First-principles data

Compound; Symmetry; System; Theory; Remark; Result
free-standing Hf0.5Zr0.5O2 slab (parent phase: polar orthorhombic Pca21, orientation: (110), cation layers: 8); -; c as the polar axis, Hf layers alternating with Zr layers, each surface carrying 3 adsorbed HCl per 37 Å²; r²SCAN+rVV10; not checked against measurements; "relative change in interlayer spacing from the bulk value for cation layers 1 and 2 (layer 1 at the surface, mean of the two faces) 7.5 %; relative change in interlayer spacing from the bulk value for cation layers 2 and 3 (layer 1 at the surface, mean of the two faces) -3.2 %; relative change in interlayer spacing from the bulk value for cation layers 3 and 4 (layer 1 at the surface, mean of the two faces) 3.9 %; relative change in interlayer spacing from the bulk value for cation layers 4 and 5 (layer 1 at the surface, mean of the two faces) -1.7 %"
Al at the Σ5 (001) twist grain boundary in bcc Mo; -; one solute atom per 0.99 nm²; RPBE; only its sign in r2SCAN was checked against measurements; change in ideal work of separation per segregant atom, Rice-Wang thermodynamic model, segregant at its most favourable site on either fracture surface (negative if embrittling) -0.81 eV
clean Ru(0001) surface; -; "surface Ru atom (bonded to H and 9 Ru, and to C of the adsorbate; level with the adsorbate-free surface's top heavy atom) beside reacted tricarbonyl(2,3-dimethylbutadiene)ruthenium (split into C8H10O2Ru (on Ru) and CO (on Ru)), surface coverage 0.99 nm⁻²"; r²SCAN+rVV10; other products may be lower; "bond distance R(Ru–H) 1.92 Å; minimum Ru–Ru bond length 2.58 Å; longest Ru-Ru bond distance 2.74 Å; length of the Ru-C bond to the adsorbed species 2.27 Å"
the (332)[1-10] symmetric tilt grain boundary in θ-CuAl2; -; -; PBEsol + Landauer transport; "the same calculation in r2SCAN missed its lab check on pure metals' clean boundaries; may include another fault beside the boundary"; "AR 0.408 fΩ m²; mean probability of electron backscattering at the interface 28.7 %; area-normalized Landauer conductance 0.7045 ×10¹⁵ S/m²"
(101) surface of α-cristobalite SiO2 with a single-silanol density of 4.9 nm⁻²; -; "Cl atom (bonded to Al; accepting an H bond from O; one of 2 alike) of intact adsorbed AlCl3, surface coverage 0.61 nm⁻²"; r²SCAN ΔSCF on r²SCAN+rVV10 geometries; its lab check passed, but had no case like this; Cl 2p3/2 BE (vs. E_vac of the adsorbate-free surface, one-point calibration to experiment) 205.03 eV
pseudomorphic Ru overlayer on Pd(100); -; -; r²SCAN+rVV10; "this method missed its lab check on wetting; the program warned about an electronic state; the slab's magnetism may be an artefact"; first-monolayer subsurface energy relative to the surface overlayer, per atom (negative if burial is favoured) -0.64 eV
O vacancy with added NH near the a-Al2O3/a-InGaZnO4 interface; -; d_int = 5.1 Å (in a-Al2O3, from interface #1); HISS; "one site in one model; the passivant doesn't stay bonded at the defect; not checked against measurements"; binding energy of NH at the defect relative to a free NH radical (positive if bound), same charge +1 before and after 4.16 eV
P substituting for Al at the Σ3 (111)[1-10] symmetric tilt grain boundary in CsCl-type NiAl; -; solute coverage of 1.76 nm⁻²; RPBE; not checked against measurements; segregation energy at the most favourable site relative to the corresponding bulk NiAl site, negative if bound -0.54 eV
rocksalt GaN co-doped with 4.17% Mg on the cation sublattice and 4.17% O on the anion sublattice; -; zero stress, one Ga46Mg2N46O2 special quasirandom structure (SQS); r²SCAN; the same calculation in r2SCAN+rVV10 missed its lab check; energy difference from the wurtzite phase, E − E_wurtzite 866.0 meV per formula unit
orthorhombic YIrGe2; #71; r2SCAN-optimized geometry with lattice parameters a < b < c; r²SCAN + spin-orbit coupling; -; average Fermi velocity 5.01 ×10⁵ m/s
near-interfacial V_O center in the Al2O3 (amorphous)/β-Ga2O3(-201) stack; -; layer: amorphous Al2O3, distance from interface 2: 3.4 Å, bonded atoms: 3 Al; r²SCAN; "one site in one model; a nearby site is lower; a lower state of another sort isn't counted; a lower structure may be missing; the same calculation in HSE06 missed its lab check"; effective correlation energy U for defect charge q = +1 -0.82 eV
isolated Ru adatom on Ta(110) under 1.5% biaxial compressive strain; -; -; RPBE; the same calculation in r2SCAN+rVV10 missed its lab check on metal adatoms; energy change on adsorbing an isolated atom on the surface (negative if bound) -6.417 eV